1. (110)-oriented aluminum arsenide surface, 10.0 Å film: hybrid DFT (HSE06) calculated bandgap energy 1.5 eV; vs lab value: bulk AlAs (zincblende, F-43m): band gap = 2.15 eV (300 K, indirect)
2. (100)-oriented orthorhombic InNi2Sb surface (space group #31), 5.7 Å film: DFT (PBE) D(E) averaged from about 0.2 eV below to about 0.2 eV above E_F 0.614 states/eV per atom
3. barium sulfide, (110)-oriented film, about 11 Å thick: HSE06@PBE EA 1.8 eV
4. ZrMoWN3 (space group Cmc21): PET-MAD-S 1.6 (machine-learned potential) V/N 11 Å^3/atom
5. tetragonal HfO6PbSrTi (space group #82): SevenNet-0+D3(BJ) (machine-learned potential) V/N 13 Å^3/atom
6. triclinic GeSi3Ti2Zr2 (space group #1), neutral O interstitial, 32-atom cell, from the pure elements: DFT (LDA) (remark: doubtful: it includes the strain energy of another functional's geometry) energy of formation -2.6 eV
7. rhombohedral CdPSe3 (space group #148): LAK effective mass of electrons 0.23 m_e
8. tetragonal FeMn2Ni (space group #123): DFT (PBEsol) D(E) averaged from about 0.2 eV below to about 0.2 eV above E_F 0.985 states/eV per atom, mean magnitude of the group velocity on the Fermi surface 2.354 10⁵ m/s, degree of spin polarisation around E_F 28.58 %, Hill shear modulus 82.89 GPa, E_Hill 217.2 GPa, elastic modulus C11 251.4 GPa
9. chalcopyrite CdSnP2 (space group I-42d): DFT (PBEsol) effective mass of electrons 0.04 m_e; vs lab value: electron mass = 0.035 m_e (density-of-states)
10. A15 Mo3Al (space group Pm-3n), neutral Mo vacancy, 32-atom cell, Al-rich: PET-OMat-S (machine-learned potential) energy of formation 2.8 eV
11. rhombohedral Bi2MnS2Te2 (space group #160), 2D sheet, 2 layers: rev-vdW-DF2 average distance from each atom to its closest neighbor 2.817 Å, out-of-plane distance between the outermost atoms 23.29 Å, mean spacing of neighbouring layers 13.06 Å
12. ZrTiS3Se (space group P3m1), Bi substituting for Se, 1 in 4: r²SCAN+D3(BJ) ΔE_sub 2.4 eV
13. tetragonal AlCuTi2 (space group #123): EAM (force field) Hill shear modulus 26.64 GPa, E_Hill 72.30 GPa, elastic modulus C11 117.7 GPa, elastic modulus C12 55.27 GPa, elastic modulus C13 79.15 GPa, elastic modulus C33 95.53 GPa
14. tetragonal AgCeCuGe2 (space group #119): MACE-MPA-0 (machine-learned potential) incompressibility 86 GPa
15. InAlN2 (space group P3m1), (11-20) surface, 4.9 Å film: PBE0@PBE calculated minimum vertical band gap 2.527 eV; vs lab value: Al0.5In0.5N (alloy, wurtzite, P63mc): optical gap = 2.56 eV (film, sputtered on sapphire, degenerate n-type 10^20-10^21 cm-3, Burstein-Moss shifted)
16. orthorhombic Si4TiW (space group #22): PW91 D(E) averaged from about 0.2 eV below to about 0.2 eV above E_F 0.331 states/eV per atom
17. (110)-oriented monoclinic V2W3 surface (space group #12), 4.1 Å film: DFT (PBEsol) average distance from each atom to its closest neighbor 2.385 Å, extent of the slab's atomic coordinates along the surface normal 2.878 Å, closest atom–atom distance 2.327 Å
18. hexagonal Cu2GaInO4 (space group #187), neutral Ga-on-Cu antisite (site 1 of 3), 48-atom cell, from the pure elements: DFT (PBE) energy of formation -0.1 eV
19. KBBF (KBe2BO3F2) (space group R32), Ge substituting for B, 1 in 4: RPBE (remark: doubtful: it includes the strain energy of another functional's geometry) ΔE_sub 4.6 eV
20. InAl3N4 (space group Pm): DFT (LDA) calculated maximum bandgap in the neighbourhood of the Fermi energy 1.981 eV, calculated gap between the highest occupied and lowest unoccupied levels 1.981 eV
21. Mo5As4 (space group I4/m), (110) surface, 20.5 Å film: DFT (PBE) calculated bandgap energy 0.0 eV
22. IrO2 (space group P42/mnm), (001) surface, 7.9 Å film: DFT (PBEsol) surface energy γ 2.8 J/m^2
23. monoclinic MoS2Se2W (space group #6), neutral Mo monovacancy (next to 2 S and 4 Se), 24-atom cell, from the pure elements: vdW-DF-cx (remark: doubtful: it includes the strain energy of another functional's geometry) energy of formation 5.3 eV
24. (001)-oriented β-iron monoboride surface (space group #62), 6.0 Å film: DFT (LDA) calculated bandgap energy 0.0 eV; vs lab value: bulk FeB (Pnma): band gap = 0 eV (a metal, no gap)
25. trigonal germanium nitride (space group #159), C at the N position (site 3 of 4), 1 in 16: HSE06@PBE calculated maximum bandgap in the neighbourhood of the Fermi energy 1.970 eV, calculated gap between the highest occupied and lowest unoccupied levels 1.970 eV, total magnetic moment per cell 1 μ_B, maximum spin magnetic moment on a single atom 0.249 μ_B
26. tetragonal CdCo2Si (space group #123): SevenNet-0 (machine-learned potential) ΔE_f -0.2 eV atom⁻¹
27. γ-indium monoselenide, 2D sheet, 3 layers: DFT (LDA) cleavage energy E_cl 0.2 J/m^2
28. Bi2GeTe4, neutral Bi-on-Te antisite (6-fold site) in a sheet, under +1% of biaxial strain in its plane, 28-atom cell, from the pure elements: PET-OMat-S (machine-learned potential) energy of formation 1.2 eV
29. InGaBi2 (space group R-3m): WC D(E) averaged from about 0.2 eV below to about 0.2 eV above E_F 0.598 states/eV per atom, mean magnitude of the group velocity on the Fermi surface 9.709 10⁵ m/s
30. SrZrTe6 (space group Amm2): DFT (LDA) calculated bandgap energy 0.0 eV
31. (111)-oriented cubic copper(I) oxide surface (space group #224), 4.9 Å film: vdW-DF-cx (remark: doubtful: it includes the strain energy of another functional's geometry) surface energy γ 1.0 J/m^2
32. (001)-oriented tetragonal AuCuSn surface (space group #139), 13.0 Å film: DFT (PBEsol) WF 4.5 eV